Compound; System; Functional; Remark; Equilibrium charge state at EF = E_VBM of monolayer WSe₂ [e]; Thermodynamically stable charge state q at EF = Ec of monolayer WSe₂ [e]
W_Hf near the a-HfO₂/monolayer WSe₂ interface; a-HfO₂ side, 3.4 Å from interface 1, site with 6 O nearest neighbors; r2SCAN+rVV10; "one site in one model; shallow levels aren't counted"; 2; 0.00